{"compound": "amorphous InGaZnO4 with 6.9 OH per nm²", "system": "etch step HBr(g) → Br (held as an anion, near the surface but with no covalent bond to it) + H (on 1 O) (HBr splitting its H-Br bond, starting over Ga and O), 1.16 nm² cell", "method": "rev-vdW-DF2//r²SCAN+rVV10", "remark": "not checked against measurements; one patch of a glass that a learned potential made; other bonds change too; the surface is metastable, as it has a lower form", "E(lowest product found) − E(separated reactants) for the same dissociation (product bonding may differ from the equation) [eV]": -1.90}
{"compound": "hydroxylated anatase TiO₂(001) bearing 4.7 terminal OH groups per nm²", "system": "etch step HCl(g) → Cl (on 1 Ti) + H (on 1 O) (HCl splitting its H-Cl bond, starting over Ti and O), 1.28 nm² slab cell", "method": "r²SCAN+rVV10", "remark": "not checked against measurements; other bonds change too", "E(lowest product found) − E(separated reactants) for the same dissociation (product bonding may differ from the equation) [eV]": -0.70}
{"compound": "GaN(0001), with three Cl for every four top Ga atoms", "system": "etch step *GaCl2 + HF(g) → *GaCl2-F + H (on 1 N) (HF splitting its H-F bond), 1.05 nm² slab cell", "method": "HSE06-D3(BJ)//r²SCAN+rVV10", "remark": "not checked against measurements; other bonds change too; the polar slab has an unscreened field", "E(lowest product found) − E(separated reactants) for the same dissociation (product bonding may differ from the equation) [eV]": 0.57}
{"compound": "bare monoclinic HfO2(001)", "system": "etch step HCl(g) → Cl (on 2 Hf) + H (on 1 O) (HCl splitting its H-Cl bond, starting over Hf and O), 1.06 nm² cell", "method": "ωB97M-V//r²SCAN+rVV10", "remark": "not checked against measurements; other bonds change too; the surface is metastable, as it has a lower form", "E(lowest product found) − E(separated reactants) for the same dissociation (product bonding may differ from the equation) [eV]": -3.09}
{"compound": "GaAs(110), with one OH on each top Ga and one H on each top As", "system": "etch step *AsH + HF(g) → F (on 1 Ga) + *AsH-H (HF splitting its H-F bond), 1.35 nm² cell", "method": "ωB97M-V//r²SCAN+rVV10", "remark": "not checked against measurements; an adsorbed atom ends beneath the surface; other bonds change too; the surface is metastable, as it has a lower form", "E(lowest product found) − E(separated reactants) for the same dissociation (product bonding may differ from the equation) [eV]": -0.14}
{"compound": "fluorinated wurtzite ZnO(10-10), with 11.9 F per nm²", "system": "etch step *ZnF2 + HF(g) → *ZnF2-F + H (on 1 O) (HF splitting its H-F bond), 1.34 nm² cell", "method": "RPBE//r²SCAN+rVV10", "remark": "not checked against measurements; an adsorbed atom ends beneath the surface; other bonds change too; the surface is metastable, as it has a lower form", "E(lowest product found) − E(separated reactants) for the same dissociation (product bonding may differ from the equation) [eV]": -0.19}
{"compound": "fluorinated monoclinic ZrO2(-111), with 18.0 F per nm²", "system": "etch step *ZrF5 + HF(g) → *ZrF5-F + H (on 1 O) (HF splitting its H-F bond), A_cell = 1.33 nm²", "method": "RPBE//r²SCAN+rVV10", "remark": "not checked against measurements; other bonds change too; the surface is metastable, as it has a lower form", "energy of the same dissociation (from the separated reactants to its lowest product found, which may be bonded otherwise than in the equation) [eV]": 0.92}